Crystal & Space group & Case & Method & Conduction band minimum below the vacuum level [eV] \\
\hline
švenekite (calcium dihydrogen arsenate) & - & (1-10) slab, H termination above O, from the bulk band edges & DFT-r2SCAN & 2.91 \\
Ag2MgSiTe4(101) surface & I-42m, no. 121 & half a plane of Mg termination above Te, from the bulk band edges & DFT-HSE06 & 4.36 \\
MgAlON & Pca21 & (110) surface, ending in AlN over AlN, from the bulk band edges & DFT-HSE06 & 2.14 \\
Mg3CdSe4(110) surface & P-43m, no. 215 & Mg2Se2 termination above MgCdSe2, from the bulk band edges & DFT-HSE06 & 3.67 \\
GaAlP2(100) surface & P-4m2, no. 115 & GaP termination above AlP, from the bulk band edges & DFT-HSE06 & 3.75 \\
Ba2FeSbS5(010) surface & Pnma, no. 62 & Ba termination above S, from the bulk band edges & r²SCAN+rVV10 & 2.25 \\
GdMoO4Cl(100) surface & C2/m, no. 12 & O termination above Cl and Mo, from the bulk band edges & DFT-r2SCAN & 5.97 \\
calcite-type gallium borate(01-12) surface & - & half a plane of BO termination above O, from the bulk band edges & DFT-r2SCAN & 3.93 \\